{"formula": "tetragonal Ca4YO4N", "sg": "I4/m, #87", "xc": "r²SCAN", "density [g/cm3]": 3.87, "energy relative to competing phases [meV per atom]": 45, "E_coh per atom [eV per atom]": 5.78}
{"formula": "Sc2ZrRu2CuAg", "sg": "I4mm", "xc": "r²SCAN", "formation energy [eV per atom]": -0.52}